First-principles data

orthorhombic Na₂WO₄ [Fddd]
functional: DFT (r2SCAN)
magnetic moment: 0.00 Bohr magnetons per atom

LiCeCo2P2 [P-3m1]
functional: DFT (r2SCAN)
remark: the magnetic order is undecided
magnetic moment: 0.00 Bohr magnetons per atom

cubic Ba₃In₂O₅Cl₂ [I2₁3]
functional: r2SCAN+rVV10
magnetic moment: 0.00 Bohr magnetons per atom

trigonal Ca₂Hg₂Po [P3̄m1]
functional: DFT (r2SCAN)
magnetic moment: 0.00 Bohr magnetons per atom

Ra2LuBiO6 [Fm-3m]
functional: hybrid DFT (HSE06)
magnetic moment: 0.00 Bohr magnetons per atom

rhombohedral ordered RbTa₀.₅Nb₀.₅O₃ [R3m]
functional: DFT (r2SCAN)
magnetic moment: 0.00 Bohr magnetons per atom

tetragonal LiInS₂ [P4̄m2]
functional: HSE06+D3
magnetic moment: 0.00 Bohr magnetons per atom

orthorhombic ZrCoC₂ [Amm2]
functional: DFT (r2SCAN)
magnetic moment: 0.00 Bohr magnetons per atom